1. RaBaCuScO3Te (space group P4/nmm): r2SCAN+rVV10 heat of formation -2.6 eV/atom